## orthorhombic Pd4Sn intermetallic (space group Fdd2), (100)-oriented surface, 9.6-Å-thick slab
DFT-HSE06 results
calculated bandgap energy: 0.0 eV

## hexagonal manganese iridium nitride (Mn2IrN) (space group P-6m2), (11-20)-oriented surface, 9.2-Å-thick slab
DFT-r2SCAN results
calculated bandgap energy: 0.0 eV

## Ti5In11 (space group P4mm), Hg substituting for In (site 1 of 7), 1 in 22
MS0 results
density of electronic states g(E) within roughly 0.4 eV on either side of the Fermi level: 0.506 states/eV per atom

## monoclinic titanium sulfide (TiS3) (space group P21/m), Zr_Ti defect, 1 in every 8 substituted
r²SCAN+D3(BJ) results
energy of substitution: -1.0 eV

## Zr3RhCo2Ga3, (10-10) film, about 12 Å thick (on the ordered crystal's own axes), with Ni for the outermost Co
optB88-vdW results
workfunction: 3.8 eV

## Zr4GaPN2 (space group P-6m2), C substituting for N, 1 in 8
DFT-HSE06 results
energy of substitution: 1.1 eV

## HfNb2Si2 (space group P4/mbm), (100) surface, 10.2 Å film
r²SCAN+SOC results
workfunction: 4.1 eV

## orthorhombic RuRh5Al6 intermetallic (space group Immm), (001)-oriented surface, 12.6-Å-thick slab
HSE03 results
workfunction: 4.7 eV

## trigonal Pd2Ga2Al intermetallic (space group P-3m1), (0001)-oriented surface, 10.3-Å-thick slab
optPBE-vdW results
remark: doubtful: it includes the strain energy of another functional's geometry
surface energy: 1.2 J m⁻²

## orthorhombic cadmium vanadium oxide (CdVO3) (space group Pnma), neutral Va_O defect (4-fold site), periodic cell with 40 atoms
HLE16 results
total spin moment per cell: 8 Bohr magnetons
highest spin moment of any atom: 1.535 Bohr magnetons

## trigonal MgIn6Sn2 intermetallic (space group P-3m1)
DFT-PBEsol results
volume per atom: 25 Å3/atom

## trigonal strontium magnesium gold germanide (SrMgAu2Ge2) (space group P-3m1), (11-20)-oriented surface, 6.6-Å-thick slab
DFT-r2SCAN results
workfunction: 3.6 eV

## Sb2SeTe2, neutral Te_Sb defect (next to 2 Se and 4 Te) in a sheet, periodic cell with 20 atoms
HISS results
remark: doubtful
workfunction: 4.9 eV

## double perovskite Ba2CdTeO6 (110) surface, 8.8-Å-thick slab
DFT-r2SCAN results
surface energy: 1.1 J m⁻²

## tetragonal Zr2Sn intermetallic (space group I4/mmm)
DFT-r2SCAN results
unit-cell edge length a: 3.728 angstrom
unit-cell parameter c: 9.719 angstrom

## hexagonal BaAu2Sn intermetallic (space group P63/mmc)
DFT-r2SCAN results
unit-cell edge length a: 4.767 angstrom
unit-cell parameter c: 11.32 angstrom